First-principles data

| compound | space group | theory | result |
|---|---|---|---|
| Cr1 Pt5 | Cmmm | r²SCAN | density 18.98 g/cm³; energy above competing phases -5 meV/atom; cohesive energy 5.55 eV/atom; states at Fermi level 1.22 per eV per atom |
| Li2MgGeO4 | Pc | r²SCAN | density 3.34 g/cm³; energy above competing phases -9 meV/atom; cohesive energy 4.85 eV/atom |